First-principles data

Calculations on Ag2Au8In in C2/m with r2SCAN yield a reflectance (450 nm) of 50 %, a reflectance (550 nm) of 77 %, a reflectance (633 nm) of 85 % and a reflectance (650 nm) of 85 %. Calculations on Cu4AuZn5 in P4/mmm with r2SCAN yield a width of hyperbolic range of 0.00 eV and a mean interband ε2 from 800 to 2500 nm of 16. With r2SCAN, we obtain for orthorhombic lanthanum copper scandium selenide (La₂CuScSe₅) in Cmc2₁ a nearest neighbours (Cu–Se) of 2.40 Å, a nearest neighbours (Sc–Se) of 2.59 Å and a nearest neighbours (La–Se) of 3.01 Å. With r²SCAN+rVV10, we obtain for K2CdGeSe4 in I-42m a nearest neighbours (Ge–Se) of 2.38 Å, a nearest neighbours (Cd–Se) of 2.68 Å and a nearest neighbours (K–Se) of 3.31 Å. Calculations on hexagonal zirconium gold aluminum silicide (Zr₃AuAl₃Si₂) in P6̄2m with r2SCAN yield a states at the Fermi level per eV per atom of its element (Zr 4d) of 1.37, a states at the Fermi level per eV per atom of its element (Au 5d) of 0.076, a states at the Fermi level per eV per atom of its element (Al 3p) of 0.13 and a states at the Fermi level per eV per atom of its element (Si 3p) of 0.085. With r²SCAN+rVV10, we obtain for tetragonal NaTeI₄ in I4̄m2 a plasma frequency of 3.97 eV, a rms Fermi velocity of 12.2 ×10⁵ m/s, a resistivity times mean free path of 37.9 ×10⁻¹⁶ Ω m², a lowest plasma frequency of 0.25 eV, a highest plasma frequency of 4.86 eV and a resistivity times mean free path along best axis of 25.3 ×10⁻¹⁶ Ω m². Calculations on trigonal HgGeS in P3m1 with r²SCAN+rVV10 yield a mean electron mass of 0.19 m_e. Calculations on monoclinic CaAsP in C2 with r2SCAN yield an electron density of states mass of 1.9 m_e, an effective density of conduction states at 300 K of 6.4e+19 per cm³, a distance to the next conduction band of 0.28 eV, a hole mass of 0.49 m_e, a hole density of states mass of 1.3 m_e and an effective density of valence states at 300 K of 3.6e+19 per cm³. With r2SCAN, we obtain for monoclinic lanthanum rhodium germanide (La₅Rh₂Ge₅) in C2/m a mean interband ε2 from 800 to 2500 nm of 35. Calculations on double perovskite Mn₂FeReO₆ with r²SCAN+U yield an electrons per atom (filled shells, O 2p) of 5.1 and a band centre from the valence band top (filled shells, O 2p) of -4.96 eV. With r2SCAN, we obtain for monoclinic potassium indium sulfide (KIn₅S₈) in C2/m an elastic constant (C44) of 17.3 GPa, an elastic constant (C55) of 15.7 GPa, an elastic constant (C66) of 10.1 GPa, an elastic constant (C15) of -2.7 GPa, an elastic constant (C25) of 2.0 GPa and an elastic constant (C35) of 1.1 GPa. With r²SCAN+rVV10, we obtain for orthorhombic Cr₂Te₂ICl in Pmm2 a volume of 27.3 Å³/atom. Calculations on monoclinic C₁₂H₁₄CoF₂N₂O₈ in C2/m with r²SCAN+rVV10 yield an effective density of valence states at 300 K of 4.1e+20 per cm³, a distance to the next valence band of its spin of 0.15 eV and a distance to the valence top of the other spin of 0.46 eV. With r²SCAN+U, we obtain for triclinic CoV₃(PO₄)₆ in P1 a mean Bader basin volume (Co) of 7.3 Å³, a mean Bader basin volume (V) of 6.1 Å³, a mean Bader basin volume (P) of 2.8 Å³ and a mean Bader basin volume (O) of 15.4 Å³. Calculations on tetragonal Ca₃Zn₂Ga intermetallic in P4/mmm with r2SCAN yield a shear modulus of 27.3 GPa, a Young's modulus of 66.3 GPa, a Poisson ratio of 0.21, a density of 3.64 g/cm³, a hydrostatic bulk modulus of 38.6 GPa and a universal anisotropy index of 0.86. With r2SCAN, we obtain for monoclinic Rb₂TcCl₂F₄ in C2/m an electrons per atom (filled shells, Rb 4p) of 6.0, a band centre from the valence band top (filled shells, Rb 4p) of -9.30 eV, an electrons per atom (filled shells, Tc 4d) of 4.7, a band centre from the valence band top (filled shells, Tc 4d) of -3.22 eV, an electrons per atom (filled shells, Cl 3p) of 5.5 and a band centre from the valence band top (filled shells, Cl 3p) of -2.43 eV.